crystal, symmetry, method, result
Hf₂ZrAs, Cmcm, r²SCAN, mean atomic volume 20 Å³/atom
C₁₃H₁₈BrNO₂, P2₁, r²SCAN+rVV10, per-atom electron population of the occupied C(2p) states 2.8; barycentre of the filled part of the C 2p band referenced to the valence band edge Ev -4.41 eV; per-atom electron population of the occupied H(1s) states 0.7; barycentre of the filled part of the H 1s band referenced to the valence band edge Ev -5.21 eV; per-atom electron population of the occupied O(2p) states 4.6; barycentre of the filled part of the O 2p band referenced to the valence band edge Ev -4.04 eV